Simulation summary

Task: estimate the DFT-r2SCAN result for the (101) scandium niobate surface (space group I-4m2, tetragonal).
Answer: surface energy σ 0.84 J/m^2

Task: estimate the DFT-r2SCAN result for the (011) Cu2Hg3Ga2S2Cl6 surface (space group P-1, triclinic).
Answer: surface energy σ 0.09 J/m^2

Task: estimate the DFT-r2SCAN result for the (01-11) Cu2AuVSe4 surface (space group P-3m1, trigonal).
Answer: surface energy σ 0.34 J/m^2

Q: What does r2SCAN+rVV10 give for the (0001) surface of TlBi2AuTe4 (space group R-3m) (remark: perhaps lowered by a distortion)?
A: The surface energy σ is 0.38 J/m^2.